Calculated properties

Formula, Symmetry, Functional, Density of states within about 0.2 eV of the Fermi level [states/eV per atom]
Hf6CuGa2, P-62m, WC, 0.966